compound; system; method; remark; result
clean AlN(10-10); ordered monolayer of the thiol C10H5F17S (R-SH → RS* + H*, R = 1H,1H,2H,2H-perfluorodecyl, H* on a surface anion); BEEF-vdW on rev-vdW-DF2 geometries; "not checked against measurements; a small difference, which magnifies errors; at one density or more, a packing with broken molecules is lower, so the layer may not last"; "reaction energy per additional molecule as coverage goes from 2.16 to 2.59 nm⁻² (negative if favourable) -3.5 eV; reaction energy per additional molecule as coverage goes from 2.59 to 3.24 nm⁻² (negative if favourable) -4.9 eV"
bare rutile TiO2(110); ordered monolayer of the carboxylic acid C13H26O2 (R-COOH → RCOO* + H*, R = dodecyl, H* on a surface anion); optB88-vdW on rev-vdW-DF2 geometries; "not checked against measurements; sensitive to the slab's thickness; a small difference, which magnifies errors"; reaction energy per additional molecule as coverage goes from 2.61 to 3.49 nm⁻² (negative if favourable) -2.9 eV
(111) face of bare aluminum; ordered monolayer of the phosphonic acid C6H6F9O3P (R-PO(OH)2 → RPO3H* + ½ H2, R = 1H,1H,2H,2H-perfluorohexyl); r²SCAN+rVV10 on rev-vdW-DF2 geometries; "not checked against measurements; a thicker slab binds a little more weakly; a small difference, which magnifies errors"; "reaction energy per additional molecule as coverage goes from 2.42 to 2.90 nm⁻² (negative if favourable) -2.7 eV; reaction energy per additional molecule as coverage goes from 2.90 to 3.63 nm⁻² (negative if favourable) -3.8 eV"